Calculated properties

Compound, Case, Theory, Remark, Result
wurtzite GaN(0001) capacitor with B-terminated TiB2(0001) electrodes under short-circuit boundary conditions, "single-domain film of 8 cation layers, abrupt interfaces, AlB2-type TiB2 coherently strained to the film", PBEsol with a finer k-mesh on r2SCAN+rVV10 geometries, "the same calculation in r2SCAN+rVV10 missed its lab check; the electrode is strained by up to 5.2%; carriers spilled into the film in r2SCAN+rVV10, so barriers and fields reflect a pinned band edge, not the interface; includes any change in the interface's bonding", change in the electron barrier on polarization switching (pointing away from the electrode minus toward it) -1.38 eV
a shorted capacitor of wurtzite Al0.67Sc0.33N (0001) between Al(111) electrodes, "8 cation planes thick, ordered alloy with zigzag chains of the rarer cation, fcc Al strained to fit the film, abrupt single-domain model, with 1/3 N removed and 1/3 O added for each outermost cation at its top interface, at the top electrode", PBEsol on r2SCAN+rVV10 geometries, the same calculation in r2SCAN+rVV10 missed its lab check; an electrode reconstructed; a band edge may be pinned at the Fermi level; includes any change in the interface's bonding, change in the electron barrier on polarization switching (pointing away from the electrode minus toward it) 0.38 eV
Rh(001)/P4mm-BaTiO3(001)/Rh(001) junction in short circuit, "17 cation planes thick, ending in TiO2, fcc Rh strained to fit the film, abrupt single-domain model", PBEsol on r2SCAN+rVV10 geometries, "the same calculation in r2SCAN+rVV10 missed its lab check; carriers spilled into the film in r2SCAN+rVV10, so barriers and fields reflect a pinned band edge, not the interface; includes any change in the interface's bonding", change in the electron barrier on polarization switching (pointing away from the electrode minus toward it) 0.54 eV
short-circuited ZrB2(0001)/HfO2(001)/ZrB2(0001) capacitor with a polar Pca2_1 film and B-terminated electrodes, "MFM stack with abrupt interfaces, single-domain FE of 8 cation layers, AlB2-type ZrB2 strained to the FE lattice, P counted from nonpolar cubic fluorite", TASK on r2SCAN+rVV10 geometries, the same calculation in r2SCAN+rVV10 missed its lab check; includes any change in the interface's bonding, change in the electron barrier on polarization switching (pointing away from the electrode minus toward it) -0.83 eV
Pt(001)/P4mm-PbTiO3(001)/Pt(001) junction in short circuit, "17 cation planes thick, ending in TiO2, fcc Pt strained to fit the film, abrupt single-domain model, with Nb in place of all the outermost cations at its top interface, at the bottom electrode", PBEsol with a finer k-mesh on r2SCAN+rVV10 geometries, the same calculation in r2SCAN+rVV10 missed its lab check; a band edge may be pinned at the Fermi level; includes any change in the interface's bonding, change in the electron barrier on polarization switching (pointing away from the electrode minus toward it) 0.38 eV
a shorted capacitor of tetragonal (P4mm) BaTiO3 (001) between SrO-ended SrRuO3(001) electrodes, "25 cation planes thick, ending in TiO2, cubic perovskite SrRuO3 strained to fit the film, abrupt single-domain model", r2SCAN+rVV10, "this method missed its lab check; a band edge is near the Fermi level in r2SCAN+rVV10, so carriers may spill into the film; includes any change in the interface's bonding", "change in the electron barrier on polarization switching (pointing away from the electrode minus toward it) 0.91 eV; change in the electron barrier on polarization switching (pointing away from the electrode minus toward it, scaled to a thick film) 1.21 eV; effective screening length 0.155 Å"
short-circuited TiN(111)/HfO2(001)/TiN(111) capacitor with a polar Pca2_1 film and Ti-terminated electrodes, "film thickness 6 cation planes, misfit strain taken up by rock-salt TiN, sharp interfaces, no domain walls, P measured from cubic fluorite", PBEsol with a finer k-mesh on r2SCAN+rVV10 geometries, the same calculation in r2SCAN+rVV10 missed its lab check; the film is so thin that its interfaces distort its middle; includes any change in the interface's bonding, change in the electron barrier on polarization switching (pointing away from the electrode minus toward it) -0.09 eV
wurtzite-phase GaN(0001) film with top and bottom RhAl(110) electrodes shorted together, "single-domain film of 8 cation layers, abrupt interfaces, CsCl-type RhAl coherently strained to the film", r2SCAN+rVV10, this method missed its lab check; the electrode is strained by up to 7.4%; includes any change in the interface's bonding, "change in the electron barrier on polarization switching (pointing away from the electrode minus toward it) -0.78 eV; change in the electron barrier on polarization switching (pointing away from the electrode minus toward it, scaled to a thick film) -0.76 eV; effective screening length -0.025 Å"
"CoAl(001)/BaTiO3(001)/CoAl(001) capacitor (P4mm film, Co-terminated electrodes) under short-circuit boundary conditions", "16 cation planes thick, ending in TiO2 below and BaO above, CsCl-type CoAl strained to fit the film, abrupt single-domain model, at the top electrode", spin-polarized r2SCAN+rVV10 on geometries relaxed without spin, "the same calculation in r2SCAN+rVV10 missed its lab check; carriers spilled into the film in r2SCAN+rVV10, so barriers and fields reflect a pinned band edge, not the interface; sensitive to spin; includes any change in the interface's bonding", change in the electron barrier on polarization switching (pointing away from the electrode minus toward it) 0.34 eV
zero-bias MIM junction of FE ZrO2(111) (Pca2_1) with Ru(0001) on both sides, "abrupt-interface single-domain slab with 6 cation planes, film lattice imposed in plane on hcp Ru, zero of polarization at cubic fluorite", TASK on r2SCAN+rVV10 geometries, the same calculation in r2SCAN+rVV10 missed its lab check; includes any change in the interface's bonding, change in the electron barrier on polarization switching (pointing away from the electrode minus toward it) -0.24 eV
a shorted capacitor of tetragonal (P4mm) BaTiO3 (001) between NiO2-ended LaNiO3(001) electrodes, "17 cation planes thick, ending in BaO, cubic perovskite LaNiO3 strained to fit the film, abrupt single-domain model", r2SCAN+rVV10, "this method missed its lab check; sensitive to spin; a band edge is near the Fermi level in r2SCAN+rVV10, so carriers may spill into the film; includes any change in the interface's bonding", "change in the electron barrier on polarization switching (pointing away from the electrode minus toward it) 0.76 eV; change in the electron barrier on polarization switching (pointing away from the electrode minus toward it, scaled to a thick film) 1.20 eV; effective screening length 0.154 Å"
a shorted capacitor of polar (Pca21) Hf0.5Zr0.5O2 (111) between Ru(0001) electrodes, "6 cation planes thick, ordered alloy, hcp Ru strained to fit the film, abrupt single-domain model, polarization counted from cubic fluorite, with 1/2 N added for each outermost cation at its top interface, at the bottom electrode", LDA on r2SCAN+rVV10 geometries, the same calculation in r2SCAN+rVV10 missed its lab check; includes any change in the interface's bonding, change in the electron barrier on polarization switching (pointing away from the electrode minus toward it) -0.14 eV
zero-bias MIM junction of FE Hf0.5Zr0.5O2(001) (Pca2_1) with Mo(110) on both sides, "8 cation planes thick, ordered alloy, bcc Mo strained to fit the film, abrupt single-domain model, polarization counted from cubic fluorite, with 1 O removed for each outermost cation at its top interface, at the top electrode", PBEsol on r2SCAN+rVV10 geometries, the same calculation in r2SCAN+rVV10 missed its lab check; includes any change in the interface's bonding, change in the electron barrier on polarization switching (pointing away from the electrode minus toward it) 0.81 eV
short-circuited Ag(110)/wurtzite AlN(0001)/Ag(110) capacitor, "8-cation-plane slab, fcc Ag epitaxially strained to the slab, atomically abrupt contacts, no domain walls", PBEsol on r2SCAN+rVV10 geometries, the same calculation in r2SCAN+rVV10 missed its lab check; the electrode is strained by up to 7.0%; an electrode reconstructed; includes any change in the interface's bonding, change in the electron barrier on polarization switching (pointing away from the electrode minus toward it) 1.28 eV
(0001)-oriented wurtzite-type AlN between Re(0001) electrodes at zero bias, "8 cation planes thick, hcp Re strained to fit the film, abrupt single-domain model", r2SCAN+rVV10, this method missed its lab check; includes any change in the interface's bonding, "change in the electron barrier on polarization switching (pointing away from the electrode minus toward it) -0.25 eV; change in the electron barrier on polarization switching (pointing away from the electrode minus toward it, scaled to a thick film) -0.24 eV; effective screening length -0.008 Å"
Cu(001)/P4mm-PbZr0.5Ti0.5O3(001)/Cu(001) junction in short circuit, "17 cation planes thick, ending in (Zr,Ti)O2, ordered alloy, fcc Cu strained to fit the film, abrupt single-domain model", r2SCAN+rVV10, this method missed its lab check; includes any change in the interface's bonding, "change in the electron barrier on polarization switching (pointing away from the electrode minus toward it) 1.08 eV; change in the electron barrier on polarization switching (pointing away from the electrode minus toward it, scaled to a thick film) 1.20 eV; effective screening length 0.063 Å"